DFT results

Crystal & Symmetry & Method & Remark & K/G & Longitudinal speed of sound [km s⁻¹] & Transverse acoustic velocity [km s⁻¹] & Mean sound velocity v$_{m}$ [km s⁻¹] & Debye temp. [K] & Minimal lattice thermal conductivity (k$_{min}$) [W/m-K] \\
\hline
C$_{14}$H$_{20}$CuN$_{4}$O$_{12}$Zn & P-1, no. 2 & r2SCAN+rVV10 & - & 3.37 & 4.10 & 1.89 & 2.13 & 306 & 1.0 \\
La$_{3}$Mg$_{3}$Ir$_{2}$Au intermetallic & P-62m, no. 189 & r²SCAN & metallic, and in good metals electrons carry most of the heat & 2.82 & 3.65 & 1.79 & 2.01 & 210 & 0.50 \\